With r2SCAN, we obtain for cubic perovskite RbMgH₃ a magnetization M of 0.00 μ_B/atom.
With r2SCAN+rVV10, we obtain for HgGaBS₄ in I4̄ a magnetization M of 0.00 μ_B/atom.
Calculations on AgHgSbTe₃ in Cc with PBE yield a magnetization M of 0.00 μ_B/atom.
With r2SCAN+rVV10, we obtain for K3BP2 in I4/mmm a magnetization M of 0.00 μ_B/atom.
With r2SCAN, we obtain for the barium ytterbium oxide BaYb₄O₅ in R3̄m a magnetization M of 0.07 μ_B/atom.
Calculations on NiMnFe₃VO₈ in P1̄ with r2SCAN+U yield a magnetization M of 0.14 μ_B/atom.
Calculations on the sodium zinc thallium antimonide NaZn₄TlSb₄ in I4 with r2SCAN yield a magnetization M of 0.00 μ_B/atom.
With r2SCAN, we obtain for the strontium germanide SrGe₂ in P4₃32 a magnetization M of 0.00 μ_B/atom.
Calculations on CoF3 in C2/c with r2SCAN+U yield a magnetization M of 0.00 μ_B/atom.
Calculations on the zirconium tantalum carbide ZrTa₄C₅ in R3̄m with r2SCAN yield a magnetization M of 0.00 μ_B/atom.
With r2SCAN, we obtain for the manganese rhodium telluride MnRhTe in F4̄3m a magnetization M of 1.37 μ_B/atom.
With r2SCAN+D4, we obtain for H₄SeO₃I₂ in P1 a magnetization M of 0.00 μ_B/atom.
With r2SCAN, we obtain for LuZnAl intermetallic in P6₃mc a magnetization M of 0.00 μ_B/atom.
With r2SCAN, we obtain for the strontium tantalum oxide Sr₂Ta₂O₇ in Cmc2₁ a magnetization M of 0.00 μ_B/atom.
With r2SCAN+U, we obtain for the chromium fluoride CrF₄ in I4₁md a magnetization M of 0.00 μ_B/atom.
Calculations on the barium lutetium copper selenide BaLuCuSe₃ in Cmcm with r2SCAN+rVV10 yield a magnetization M of 0.00 μ_B/atom.
Calculations on the zirconium tin molybdenum sulfide ZrSnMo₂S₆ in P6₃22 with r2SCAN+rVV10 yield a magnetization M of 0.00 μ_B/atom.
With PBE, we obtain for ScGa intermetallic in Cmcm a magnetization M of 0.00 μ_B/atom.
Calculations on the cesium telluride Cs₂Te₂ in Pbam with r2SCAN+rVV10 yield a magnetization M of 0.00 μ_B/atom.
With r2SCAN+rVV10, we obtain for the manganese telluride MnTe in P2₁/m a magnetization M of 0.00 μ_B/atom.
With r2SCAN, we obtain for BaAl₂ intermetallic in Fd3̄m a magnetization M of 0.00 μ_B/atom.
With r2SCAN, we obtain for the iron palladium fluoride FePdF₆ in P2/c a magnetization M of 0.00 μ_B/atom.
With HSE06, we obtain for the europium gallium hydride EuGa₂H₈ in I4̄ a magnetization M of 0.64 μ_B/atom.
With r2SCAN, we obtain for the thallium indium bromide TlInBr₂ in Pmma a magnetization M of 0.00 μ_B/atom.